Calculated properties

* AlV$_{2}$C in P6$_{3}$/mmc, Ta diffusion by exchange with a vacancy, on Al's site, paired with a vacancy of Al: r2SCAN (remark: this method missed its lab check; diffusion in real samples may be far faster) activation energy of diffusion with equilibrium vacancies (against bulk Al) 4.33 eV
* amorphous Ga-Zn-O with Ga:Zn = 5:1, O atom (of a hydroxyl; neighbours Ga at 1.90 Å (which has 4 O), Ga at 1.91 Å (4 O); H at 0.973 Å; 0.97 Å from the defect) at an O vacancy holding two H (charge +2; as one H on metal and a hydroxyl; the missing O was bonded to 2 Ga and 1 Zn; nearest metals Ga at 1.8 Å, Ga at 2.1 Å, Zn at 2.5 Å, Ga at 2.9 Å and Ga at 3.1 Å): r2SCAN (remark: not checked against measurements; a learned potential made the glass; without the cell's charged background, about 0.2 eV higher per unit of positive charge; with the core hole its sign may differ) initial-state O 1s binding-energy shift (relative to its element's mean in the defect-free film) 1.37 eV, initial-state O 1s binding-energy shift (relative to the same atom without the defect) 1.38 eV
* SiC in P63mc, Mo on Si's site at the Si core of the basal 30° Shockley partial, 4H polytype, Burgers vector 1/3⟨1-100⟩, line along ⟨11-20⟩, glide plane (0001), core structure: glide set, with its core atoms paired along the line, one defect per 12.3 Å of line: r2SCAN (remark: this method missed its lab check in Si) binding energy to the dislocation (positive if they attract, charge 0) 0.72 eV, binding energy to the dislocation (positive if they attract, charge +1) 0.82 eV
* amorphous InGaZnO$_{4}$ (a-InGaZnO$_{4}$), O atom (bonded to 3 In and 1 Ga; to 2 In and 1 Ga without the defect; 3.54 Å from the defect) at an O vacancy holding two H (charge 0; as one H on metal and a hydroxyl; the missing O was bonded to 3 In; nearest metals In at 2.0 Å, In at 2.2 Å, In at 2.3 Å, Zn at 3.0 Å and In at 3.2 Å): r2SCAN (remark: not checked against measurements; a learned potential made the glass; includes a lasting rearrangement of the glass; with the core hole its sign may differ) initial-state O 1s binding-energy shift (relative to its element's mean in the defect-free film) 0.59 eV, initial-state O 1s binding-energy shift (relative to the same atom without the defect) 0.57 eV
* short-circuited TiN(111)/wz-Al$_{0.86}$B$_{0.14}$N(0001)/TiN(111) heterostructure with each electrode terminated by its N plane, 8 cation planes thick, ordered alloy with zigzag chains of the rarer cation, rock-salt TiN strained to fit the film, single domain: TASK on r2SCAN+rVV10 geometries (remark: the same calculation in HSE06 missed its lab check; an electrode reconstructed; an interface reacted) electron barrier (interface that the polarization points away from) 4.40 eV, electron barrier (interface that the polarization points toward) 4.43 eV, hole barrier (interface that the polarization points away from) 1.75 eV, hole barrier (interface that the polarization points toward) 1.72 eV
* cluster of 6 Sn atoms on Ag(111), lowest form found, unreacted with the surface: RPBE (remark: the same calculation in r2SCAN+rVV10 missed its lab check) binding energy per atom against isolated adatoms (positive if bound) 0.61 eV, energy to detach one atom as an isolated adatom 0.62 eV, binding energy per atom against free atoms (positive if bound) 2.85 eV, energy to split into adsorbed clusters of 4 and 2 atoms 0.63 eV, energy to split into adsorbed clusters of 3 and 3 atoms 0.46 eV
* amorphous Ga-Zn-O with Ga:Zn = 2:1, O atom (bonded to 2 Ga and 1 Zn at 1.81 to 2.00 Å), defect-free, quenched sample 7: r2SCAN with semicore states (remark: such values missed their lab check; a learned potential made the glass) quadrupole coupling C_Q of ¹⁷O 5.70 MHz
* rhombohedral AlLaO$_{3}$ in R-3c, O-site N, net spin 1 μB at charge +2 and 2 μB at charge +1, in a metastable form at charge +1: DD-r2SCAN (remark: one charge is never the lowest (negative U); from an extrapolated curve; such barriers missed their lab check, and real ones can be far lower) classical capture barrier from the configuration-coordinate curves (electron capture at charge +2) 0.01 eV, Marcus capture barrier (electron capture at charge +2) 0.02 eV, Marcus capture barrier (hole capture at charge +1) 2.37 eV